r2SCAN predicts that Mn2Ni2IrPtAl2 (space group P-4m2) has a resistivity times mean free path along worst axis of 11.5 ×10⁻¹⁶ Ω m² and a spin polarisation of current of 59 %.
r2SCAN gives Cr₂MoNPt (space group P4/mmm) a resistivity times mean free path along worst axis of 11.4 ×10⁻¹⁶ Ω m².